{"formula": "gaseous Au(CNMe)", "case": "name: (methyl isocyanide)gold", "xc": "ωB97X-D3(BJ)", "Hirshfeld charge of the gold atom [e]": -0.16, "Hirshfeld charge on the methyl isocyanide ligand [e]": 0.16, "integrated spin density on the Au atom (Hirshfeld partitioning)": 0.90, "Hirshfeld spin population on the methyl isocyanide ligand": 0.10}
{"formula": "N on O's site in amorphous InGaZnO4 of low density (5.24 g/cm³)", "case": "at an O site originally bonded to Ga at 1.81 Å, Ga at 1.86 Å, Zn at 2.00 Å", "xc": "HSE06 (relaxed in HSE06)", "remark": "a learned potential made the glass; not checked against measurements, and a related check on crystals missed; one site in one model; includes a lasting rearrangement of the glass", "(+/0) defect level below the bottom of the conduction band [eV]": 1.58, "(+/-) defect level above the top of the valence band [eV]": 1.76, "(+/0) defect level above the top of the valence band [eV]": 1.07}
{"formula": "Ru(0001) slab with a (2×2) O_hcp adlayer at ¼ ML and 7.9 added Cl adatoms per nm²", "case": "removal of one surface atom as RuO2Cl2(g), 1.01 nm² slab cell", "xc": "r²SCAN+rVV10", "remark": "not checked against measurements; an upper bound", "energy cost of removal at the easiest site found, with any ligands abstracted from the surface [eV]": 6.73}
{"formula": "Al(Me-amd) adsorbed on Rh(111)", "case": "Me-amd: N,N'-dimethylacetamidinate", "xc": "optB88-vdW//rev-vdW-DF2", "remark": "the same calculation in rev-vdW-DF2 missed its lab check", "formation energy w.r.t. Al(s) + CH4(g) + NH3(g) + H2(g) [eV]": 1.08}
{"formula": "S substituting for Al at the coincidence interface of Al-terminated θ-CuAl2(001) with two sheets of graphene", "case": "substituting for Al 1.1 Å from the interface plane, one solute atom per 1.08 nm², matched at 3:20 surface cells, rotated by 15°, graphene strained by 3.5% and -0.4%", "xc": "r²SCAN+rVV10", "remark": "not checked against measurements; an idealized interface, with no sites tried inside the graphene; the solute relaxes over 1 Å off that site", "impurity segregation energy with respect to a substitutional lattice site in bulk CuAl2 (negative if bound) [eV]": -1.25}
{"formula": "gas-phase dissociative ionization e⁻ + c-Si5H10 → H9Si5 (SMILES [SiH]1[SiH2][SiH2][SiH2][SiH2]1) + H⁺ + 2 e⁻", "case": "parent molecule: cyclopentasilane", "xc": "r²SCAN-D4//ωB97X-D3(BJ)", "remark": "not checked against measurements", "thermodynamic threshold energy at 0 K [eV]": 17.06}
{"formula": "CsCl-type ScAl(110) with one adsorbed C atom per cell", "case": "128 Å² surface cell", "xc": "PBEsol + Boltzmann transport", "remark": "the same calculation in r2SCAN missed its lab check on pure metals; the bare face reconstructs in this cell; includes a change of the whole surface's reconstruction", "surface diffuseness 1 − p (0 = fully specular)": 0.300, "surface-scattering contribution to the resistivity–thickness product per surface, thick-film limit, averaged over current directions [μΩ cm nm]": 11.37, "dρ/d(1/t) per surface in the thick-film limit, J ∥ [001] [μΩ cm nm]": 11.37, "dρ/d(1/t) per surface in the thick-film limit, J ∥ [1-10] [μΩ cm nm]": 11.38, "diffuse scattering cross section per defect [Å²]": 32.7, "Δ(ρt) relative to the clean surface, per defect per nm² [μΩ cm nm]": 12.40}
{"formula": "aqueous conversion of [TaCl2(OH)4]⁻ (octahedral, singlet) to [TaOCl2(OH)2(H2O)]⁻ (octahedral, singlet)", "case": "balanced with H2O(l)", "xc": "PBE0-D3(BJ)/SMD//B3LYP-D4 with no outer waters", "remark": "not checked against measurements", "ΔG⦵ at 25 °C [kJ mol⁻¹]": 5.9}